DFT results

crystal; space group; system; method; remark; D(E) averaged from about 0.4 eV below to about 0.4 eV above E_F [states/eV per atom]
monoclinic NiVTe4; P2_1/m; -; PBEsol; -; 0.608
MnP-type PtSi; -; -; PBE; -; 0.243
hexagonal W3NbS8; P-6m2; -1.5% biaxial strain in the (0001) plane; PBE; doubtful; 0.187
trigonal ZrTa2C3; P-3m1; +3.6% biaxial strain in the (0001) plane; LAK; -; 0.259